Calculated properties

crystal, symmetry, case, functional, remark, cleaving energy [J/m2]
Janus PtSSe, -, "nanosheet, 2L", PBE+D3(BJ), -, 0.7
rhombohedral ZIS, No. 160, "nanosheet, 2L", MACE-MPA-0+D3(BJ) (machine-learned potential), -, 0.5
WS2, P63/mmc, "sheet, 3 layers", PET-OMAD-S+D3(BJ) (machine-learned potential), -, 1.0
1T-titanium diselenide, -, "nanosheet, 4L", PBE+D2, -, 0.3
ordered SnS1.5Se0.5, No. 26, "nanosheet, layer count 1", PET-OMat-S+D3(BJ) (machine-learned potential), -, 0.3
diindium pentatelluride, No. 36, "nanosheet, layer count 1", LDA, -, 0.3
Fe2PCl, No. 99, "nanosheet, 3L", LDA, doubtful, 0.4
ordered Sb2S1.5Se1.5, No. 10, "nanosheet, 2L", PBE+D3(BJ), -, 0.3
1T-SnSe2, P-3m1, "sheet, 5 layers", PBE+D3(BJ), -, 0.4
germanium(II) oxide, No. 129, "nanosheet, layer count 1", r2SCAN+rVV10, -, 0.6
1T-HfSe2, P-3m1, "sheet, 2 layers", PET-OMAD-S+D3(BJ) (machine-learned potential), -, 0.8
boron nitride, No. 187, "nanosheet, 2L", r2SCAN+rVV10, -, 0.4
GeBiSbTe4, No. 160, "nanosheet, layer count 1", PET-OMat-S (machine-learned potential), doubtful: it includes the strain energy of another functional's geometry, 0.1
BiSb3Te6, No. 6, "nanosheet, 2L", PET-MAD-S 1.6+D3(BJ) (machine-learned potential), -, 0.4
ZrSnSe4, P2/m, "sheet, 2 layers", PBE+D3(BJ), -, 0.4
SnSSe, No. 10, "nanosheet, 3L", PBE+D3(BJ), -, 0.4